compound & symmetry & functional & Seebeck coefficient along a at zero doping and T = 600 K [uV/K] & Seebeck coefficient along a at zero doping and T = 900 K [uV/K] & Seebeck coefficient S_c of the undoped material at 600 K [uV/K] & Seebeck coefficient S_c of the undoped material at 900 K [uV/K] \\
\hline
Ag6O8SeSi & I4_1/amd & HSE06 + SOC & -258 & -236 & -408 & -329 \\